Computed values

Formula, Space group, Case, Theory, Remark, Substitution energy [eV]
TlCuS, #129, "substitutional Cl impurity at the S site, 1/8 substitution", rVV10, -, -0.37
BaGa4O7, #15, "substitutional S impurity at the O site (site 3 of 4), 1/14 substitution", SevenNet-l3i5 (machine-learned potential), -, 2.22
LaCr4Al8, #12, "substitutional Cd impurity at the Al site (14-fold site), 1/16 substitution", PBEsol, -, 1.05
ferroelectric LiNbO3, #161, "substitutional Au impurity at the Li site, 1/8 substitution", TM, doubtful: it includes the strain energy of another functional's geometry, 5.50
HfZr2MoC4, #2, "substitutional F impurity at the C site (next to 2 Hf, 1 Mo and 3 Zr), 1/16 substitution", HSE06, -, -3.17
CdSb2, #98, "substitutional Si impurity at the Sb site, 1/16 substitution", GAM, doubtful: it includes the strain energy of another functional's geometry, 1.42
NiSi, #59, "substitutional In impurity at the Si site, 1/16 substitution", r2SCAN, -, 1.53
kesterite-type Cu2ZnGeS4, -, "substitutional Pt impurity at the Ge site, 1/4 substitution", r2SCAN, -, 1.70
BaIrO3, C2/c, "Br substituting for O (site 5 of 5), 1 in 18", PBEsol, -, 2.83
Sr3Ca2Sb3, #193, "substitutional Ba impurity at the Ca site, 1/8 substitution", r²SCAN+SOC, -, -0.01
Cs2RbInI4, #10, "substitutional Br impurity at the I site (next to 3 Cs, 1 In and 2 Rb), 1/16 substitution", r²SCAN+rVV10, doubtful: it includes the strain energy of another functional's geometry, -0.38
TiAu4, #12, "substitutional Co impurity at the Ti site, 1/6 substitution", MACE-MPA-0 (machine-learned potential), -, 2.30
In3B3P5As, #156, "substitutional Si impurity at the B site (next to 3 As and 1 P), 1/9 substitution", HSE06, -, -0.19
W5Si3, #15, "substitutional Hf impurity at the W site (15-fold site), 1/20 substitution", r2SCAN, -, -1.28
Ta2Pt9Al, #123, "substitutional Ti impurity at the Ta site, 1/4 substitution", PBEsol, -, -1.28
Cu6InGa, #187, "substitutional Li impurity at the Cu site (site 1 of 2), 1/36 substitution", GAM, doubtful: it includes the strain energy of another functional's geometry, 0.31
ScNi2P2, #164, "substitutional Ta impurity at the Sc site, 1/6 substitution", AM05, doubtful: it includes the strain energy of another functional's geometry, 1.22
Y3SeS2, P-3m1, "Sc substituting for Y (next to 6 S), 1 in 12", HSE06, -, 0.56
CaGaAlS4, #15, "substitutional Sn impurity at the Ga site, 1/6 substitution", MACE-MPA-0 (machine-learned potential), -, 1.26
KH3O2, #14, "substitutional Rb impurity at the K site, 1/8 substitution", PET-OMat-S (machine-learned potential), -, 0.11
TiVPt3Si5, #156, "substitutional Fe impurity at the Pt site (site 3 of 3), 1/9 substitution", PET-OMat-S (machine-learned potential), -, -0.27
Zr6NO, #148, "substitutional Se impurity at the N site, 1/4 substitution", r2SCAN, -, 2.47
MgTe, R-3m, "Bi substituting for Te, 1 in 14", rVV10, -, 2.28
Cd2HgSe2Te, #8, "substitutional P impurity at the Se site (site 3 of 4), 1/12 substitution", PBEsol, -, 1.61